HSE06 predicts that orthorhombic Ca2OS5Ti2 [Fmm2] has an average bond length from S to its 2 closest atoms of 2.418 Å.
r2SCAN gives In2Ga2Te3S [Fmm2] an average bond length from S to its 2 closest atoms of 2.292 Å.